DFT results

formula	method	remark	downhill exchange barrier at the step, from the upper edge [eV]	saddle-point energy for step descent by exchange relative to the terrace-diffusion saddle point [eV]
isolated Ir adatom at an Mg-alloyed B-type step edge on Ir(111) (Mg in alternate edge sites)	r²SCAN+rVV10	this method missed its lab check on barriers; the adatom is metastable, as it's lower once it enters or rearranges the surface; the program warned about an electronic state; the added element's arrangement is assumed	0.439	-0.278